{"formula": "Hf₂Co₁₂P₇", "sg": "P6̄", "xc": "PBEsol", "net magnetic moment μ [μ_B/atom]": 0.19}
{"formula": "GdCo₁₂Cu", "sg": "Fm3̄c", "xc": "PBE+U", "net magnetic moment μ [μ_B/atom]": 0.81}
{"formula": "MnFeCo6", "sg": "P4/mmm", "xc": "PBE", "net magnetic moment μ [μ_B/atom]": 1.41}
{"formula": "Co₃Cu₄", "sg": "R3̄m", "case": "(0001) in-plane biaxial strain of +3%, no out-of-plane cell relaxation", "xc": "PBEsol", "net magnetic moment μ [μ_B/atom]": 0.68}
{"formula": "CdMnSe₂", "sg": "R3̄m", "case": "uniaxially strained by -0.75% along [0001]", "xc": "PBE", "net magnetic moment μ [μ_B/atom]": 0.00}
{"formula": "CoZrN₂Cl", "sg": "F222", "xc": "vdW-DF-C09", "net magnetic moment μ [μ_B/atom]": 0.00}
{"formula": "La2FeAlO6", "sg": "P4/mmm", "xc": "r²SCAN+rVV10", "net magnetic moment μ [μ_B/atom]": 0.23}
{"formula": "VNbS₄", "case": "two-dimensional crystal, uniaxially strained by +2% along a shortest lattice vector, transverse dimensions unchanged", "xc": "PBE", "net magnetic moment μ [μ_B/atom]": 0.29}
{"formula": "PdFeTe2Se2", "sg": "P2/m", "xc": "PBEsol", "net magnetic moment μ [μ_B/atom]": 0.14}
{"formula": "PdCo₂B", "sg": "Pnma", "xc": "SCAN", "net magnetic moment μ [μ_B/atom]": 0.73}
{"formula": "Mn₃FeNi₁₂", "sg": "P4/mmm", "xc": "PBEsol", "net magnetic moment μ [μ_B/atom]": 1.13}
{"formula": "C15 TaCo₂", "sg": "Fd3̄m", "xc": "r²SCAN", "net magnetic moment μ [μ_B/atom]": 1.10}
{"formula": "Mn₂PtPd", "sg": "Pmmm", "xc": "LDA", "net magnetic moment μ [μ_B/atom]": 0.00}
{"formula": "CoFeF₅", "sg": "P2₁/c", "xc": "r²SCAN", "net magnetic moment μ [μ_B/atom]": 0.00}
{"formula": "CaNdV₂O₅", "sg": "P4/mmm", "case": "fixed BaNdV₂O₅ cell", "xc": "PBEsol", "remark": "doubtful: the cells may be in different spin or electronic states, so their differences needn't come from the stated change", "net magnetic moment μ [μ_B/atom]": 0.36}
{"formula": "Nd₂SbO₂", "sg": "I4/mmm", "case": "(110) biaxial strain, ε = +1%", "xc": "PBE", "net magnetic moment μ [μ_B/atom]": 1.23}